Compound  Space group  Case  Theory  Remark  Result
MoSi2 (molybdenum disilicide)  I4/mmm  freestanding [100]-oriented nanowire, 0.56 nm in diameter,, 6 atoms per repeat, as Mo2Si4  DFT (r2SCAN)  partly reconstructed from the ideal cut  broadened density of states at the Fermi level (EF in the band gap) 0.172 states/(eV atom)
single Mg_Si defect in the first atomic layer of Ni/Si-terminated NiSi(111)  -  axes b < a < c  rev-vdW-DF2  -  Mg z-coordinate relative to the top atoms of the clean slab (positive towards vacuum) 0.33 angstrom; Δr(Mg) relative to the lattice site 0.40 angstrom; minimum Mg–Ni interatomic distance 2.57 angstrom; minimum Mg–Si interatomic distance 2.76 angstrom; Bader charge on Mg 1.39 e; largest host-lattice atomic displacement u_max 0.15 angstrom
amorphous InGaZnO4 (cooled at 3 K/ps)  -  random atom, defect-free  HSE06 ΔSCF on r2SCAN geometries  not checked against measurements; a learned potential made the glass  Zn 2p ⟨ΔEb⟩ over the 4 sites with bonds to 5 O (zero at the mean Zn binding energy of the film without defects) -0.15 eV
TiCl4 on an initially clean (110) surface of IrO2  -  coverage 0.83 per nm², intact  r2SCAN+rVV10  partly dissociated, with a bond stretched by over 18%; the thin slab distorts; at best metastable, as a reacted form is lower in r2SCAN+rVV10  length of the shortest adsorbate-to-surface Ti-Ir bond 2.50 angstrom; length of the shortest adsorbate-to-surface Cl-Ir bond 2.37 angstrom; largest change in Ti–Cl bond distance upon adsorption 0.446 angstrom
the reaction Mo(PF3)6(g) + 6 N2O(g) → Mo(s) + 6 POF3(g) + 6 N2(g)  -  -  ωB97M(2) with measured sublimation enthalpies  the same calculation in ωB97M-V missed its lab check  reaction enthalpy at 298 K -20.05 eV
α-cristobalite SiO2(101) with 4.9 single Si-OH groups per nm²  -  reaction O-TaCl4* + AlMe3 → O-TaMeCl3* + AlMe2Cl (ligand swap with a co-reactant; following O-H* + TaCl5 → O-TaCl4* + HCl; the grafted Ta is bonded to one O and one OH of the surface), 1.63 nm² cell  HSE06-D3(BJ)//r2SCAN+rVV10  not checked against measurements  surface reaction barrier from the adsorbed reactant, E_act 0.21 eV; apparent barrier referenced to separated reactants -0.87 eV; barrier for the back reaction of the adsorbed products 0.77 eV; maximum uphill energy along the full pathway through desorption, from any state to any later one 1.36 eV
c-indium sesquioxide  -  O interstitial neighboring In-site Zr, charge +1, on the In site with 6 O at 2.13 to 2.23 Å, atom: O with 1 O at 1.48 Å, 1 Zr at 2.14 Å and 2 In at 2.18 to 2.30 Å, bonded to the defect's own O  DFT (r2SCAN)  -  net Bader charge on O in the ground state -0.73 e; defect-induced change in the Bader charge on oxygen 0.56 e
hydrogenated amorphous silicon, with 10% H (modelled as H12Si108)  -  one Ar atom, at one cell's bottleneck, in a ring of 11 Si atoms, centred 0.77 Å from the nearest atom of the undisturbed glass, closest contact Ar to H 2.27 Å  r2SCAN+rVV10  not checked against measurements; a learned potential made the glass  ETS − E_gas for permeation (TS: highest point of the easiest path through the glass, gas: free-gas reference state) 3.01 eV; overall diffusion barrier along the optimal minimum-energy path (MEP) through the glass, referenced to the lowest-energy site 2.44 eV; zero-point energy (ZPE) correction to the energy barrier for permeation 0.03 eV